Within r2SCAN-L, trigonal B₇AlN₄P₄ in P3m1 is found to have a density of states within about 0.4 eV of the Fermi level of 0.024 states/eV per atom. Within HSE06, tetragonal Y₂CdCu in P4/mmm is found to have a formation energy of -0.28 eV/atom. Within PET-OMAD-S (machine-learned potential), tetragonal Au₃Hg₂ in I4/mmm is found to have a volume of 18.4 Å³/atom. Within HSE06, tetragonal YNi₂Ga₂C in P4/mmm is found to have a bulk modulus of 147 GPa. Within LAK, HfZrPtN in P-6m2 is found to have a calculated band gap of 0.00 eV. monoclinic Sr₂MnZnO₂Se₂ in Cm was studied in r2SCAN, where its electron effective mass equals 0.24 m_e. monoclinic KNa₂TlBrCl₃ in Pm (+1.5% (001) biaxial strain) was studied in CAM-B3LYP (remark: without LO-TO splitting), where its highest zone-center phonon equals 161 cm-1. monoclinic Ba₂Ga₄TeSe₇ in Pm was studied in PBEsol, where its formation energy equals -1.04 eV/atom. LiIrBi2O6 in R3 was studied in PBEsol, where its density of states within about 0.4 eV of the Fermi level equals 0.468 states/eV per atom, its shear modulus (Hill average) equals 39.12 GPa, its Young's modulus (Hill average) equals 99.35 GPa, its elastic constant C11 equals 167.7 GPa, its elastic constant C12 equals 85.97 GPa and its elastic constant C13 equals 37.73 GPa. tetragonal MgCuZnCdSe₄ in I4̄ was studied in PET-OMAD-S (machine-learned potential), where its lowest optical phonon at the zone centre (negative if imaginary) equals 62.04 cm⁻¹. Within r2SCAN, rhombohedral Sn₅ZnS₃Se₃ in R3 (remark: doubtful: the gap is so narrow that the bands may be crossed or inverted) is found to have a calculated smallest direct gap of 0.978 eV. Within HISS+SOC, K2SrSnTe4 in I-42m (+1.5% uniaxial strain along [100]) is found to have a calculated smallest direct gap of 1.920 eV.